Simulation summary

Task: estimate the PBE result for GeSi2O6 (space group #5) (-0.75% uniaxial strain along [001]).
Answer: strain energy per atom 0.286 meV/atom and longitudinal stress in uniaxial tension (+) or compression (−) -0.648 GPa